- trigonal ordered W₀.₇₅Mo₀.₂₅S₁.₇₅Se₀.₂₅ in P3m1, trigonal: PBE+D3(BJ) calculated max. energy gap near EF 0.670 eV, calculated E_LUMO − E_HOMO 0.670 eV